Calculated properties

interstitial H near the interface of nitrided SiO<sub>2</sub> on 4H-SiC(11-20), host a-SiO<sub>2</sub>, depth from interface 1: 1.4 Å, bonded neighbors: 1 N at q = +1, 1 Si at q = -1 | TASK (remark: one site in one model; shallow levels aren't counted; its depth differs with its charge) | stable charge with the Fermi level at the VBM of 4H-SiC 1 e | stable charge with the Fermi level at the CBM of 4H-SiC -1 e